Calculated properties

(11-20) RbCrSe2 surface (P-3m1, #164), 7.6 Å thin film / mBEEF (remark: doubtful: it includes the strain energy of another functional's geometry) / surface energy σ 0.37 J/m^2
(001) barium tellurate surface (P21/c, #14), 20.3 Å thin film / hybrid DFT (HSE06) / mean nearest-neighbor separation 2.010 Å / extent of the slab's atomic coordinates along the surface normal 18.20 Å / shortest interatomic contact 1.827 Å
Ga7AlSb8 (Pmm2, #25), Al_Ga[0] (site 3 of 5), 32 atoms per supercell / DFT-LDA / calculated energy separation between the highest filled and lowest empty states 0.100 eV
Sc5ZrSb6 (C2/m, #12) / PET-MAD-S 1.6 (machine-learned potential) / frequency of the lowest Γ-point optical mode (negative values denote imaginary frequencies) 64.09 cm-1